Within rev-vdW-DF2, the reaction Mo(CH2CHCH2)Cp(CO)2* → Mo(cyclo[CCHCHCHCH])(CH2CHCH2)(CO)2* + H* on Mo(321) precovered with 10.8 H per nm² (in-plane cell area 1.67 nm²) (remark: this method missed its lab check on clean surfaces' barriers; the barrier may be too high, as the path starts above the reactants' lowest state; the barrier may be too low, as DFT didn't follow the whole path; the clean surface was searched harder than the layer) is found to have an energy of the transition state less that on the clean surface, both relative to the gas of 2.64 eV.